Calculated properties

We ran SevenNet-l3i5 (machine-learned potential) on the (100) face of EuPtGe3 in I4mm (8.9 Å thick film) and found that its surface energy is 0.60 J/m2.

We ran r2SCAN meta-GGA on the (001) face of Ca3FeN3 in Cmcm (12.4 Å thick film) and found that its surface energy is 0.95 J/m2.

When the (11-20) face of TaMoN in R3m (5.9 Å thick film) is calculated with r2SCAN meta-GGA, the surface energy is 2.65 J/m2.

When the (100) surface of NaLiZnO2 in C2/m (21.1 Å film) is calculated with HISS (remark: doubtful: it includes the strain energy of another functional's geometry), the surface energy is 0.51 J/m2.

We ran r2SCAN meta-GGA on the (110) face of PtPdTe4 in C2/m (7.9 Å thick film) and found that its surface energy is 0.65 J/m2.

We ran r2SCAN+rVV10 on the (11-20) face of SrCa2N2 in P-3m1 (11.8 Å thick film) and found that its surface energy is 1.24 J/m2.

We ran DFT-LDA on the (11-20) face of CdZn4SeTe4 in R3m (6.4 Å thick film) (remark: doubtful: it includes the strain energy of another functional's geometry) and found that its surface energy is 0.46 J/m2.

When the (110) face of Sc3PdO in Cmcm (9.5 Å thick film) is calculated with r2SCAN meta-GGA, the surface energy is 1.42 J/m2.

When the (0001) face of Hf6In2N in P-3m1 (15.3 Å thick film) is calculated with PET-OMAD-S (machine-learned potential), the surface energy is 1.73 J/m2.

We ran r2SCAN+D3(BJ)-ATM on the (010) face of RbSr2TaO5 in Immm (12.5 Å thick film) and found that its surface energy is 1.20 J/m2.

When the (11-20) face of CsCaSbBr6 in P312 (14.7 Å thick film) is calculated with SCAN+rVV10 (remark: doubtful: it includes the strain energy of another functional's geometry), the surface energy is 0.21 J/m2.

We ran GGA-PBEsol on the (010) face of LaCo2Zn5 in Immm (7.2 Å thick film) and found that its surface energy is 1.35 J/m2.

We ran r2SCAN meta-GGA on the (010) surface of SrRh2Ga2 in Fddd (10.5 Å film) and found that its surface energy is 1.47 J/m2.

We ran HSE06 hybrid DFT on the (010) surface of Cu2InSeS2 in Cc (5.8 Å film) (remark: doubtful: it includes the strain energy of another functional's geometry) and found that its surface energy is 0.52 J/m2.

When the (10-10) face of Ca6AuSb2 in P-62m (21.3 Å thick film) is calculated with HSE06 hybrid DFT (remark: doubtful: it includes the strain energy of another functional's geometry), the surface energy is 0.54 J/m2.

We ran HISS on the (11-20) surface of Cu6Al in R-3m (3.9 Å film) (remark: doubtful: it includes the strain energy of another functional's geometry) and found that its surface energy is 1.45 J/m2.